1. Fe₂Ca₃O₅I₂ [I4/mmm, No. 139]: r²SCAN net magnetic moment 0.79 μB/atom
2. Ni₄CoMn₂ [Imm2, No. 44]: PBEsol (remark: doubtful) net magnetic moment 0.43 μB/atom
3. NiPd₂Fe₈Mn [Pmm2, No. 25], +2.4% uniaxial deformation along [001], cell otherwise fixed: r²SCAN net magnetic moment 2.28 μB/atom
4. Cr4Cu2CN [Pmm2], +1.5% uniaxial strain along [001]: r²SCAN (remark: doubtful) net magnetic moment 0.12 μB/atom